Simulation summary

With RPBE//rev-vdW-DF2, we obtain for CH3NC(CH3)O adsorbed on Ru(10-15) (remark: the same calculation in rev-vdW-DF2 missed its lab check) an E_form using CH4, NH3, H2O and H2 gases as references of 2.62 eV.
With optB88-vdW//rev-vdW-DF2, we obtain for MoF adsorbed on Mo(110) precovered with 10.7 C per nm² (1.12 nm² cell) (remark: the same calculation in rev-vdW-DF2 missed its lab check on clean surfaces; the surface itself rearranges; the layer rearranges into a lower form than its reference; the layer has a lower arrangement that the search missed; may include a further rebuilding of the surface) a formation energy (reference species: Mo(s), HF(g), H2(g)) of -2.00 eV and a ΔΔE_ads vs. clean surface (positive = weaker binding) of -1.51 eV.